Simulation summary

tetragonal F4GaH4N (I-4c2) | r²SCAN | formation energy per atom -1.76 eV atom⁻¹
ZrNbTlC (P-6m2) | r²SCAN | formation energy per atom -0.56 eV atom⁻¹